{"compound": "α-cristobalite SiO2(101) with 2.4 OSiMe3 and 2.4 OH per nm²", "system": "band of the rock of CH3 bonded to Si (mixed with the bend of OH bonded to Si; antisymmetric Si-C stretch of CH3 bonded to Si; the highest in wavenumber of 3 such; 14 modes per cell), 1.6 nm² cell", "method": "r2SCAN+rVV10", "remark": "one of several forms of this termination", "fraction of the band's vibrational character from the assigned motion [%]": 61}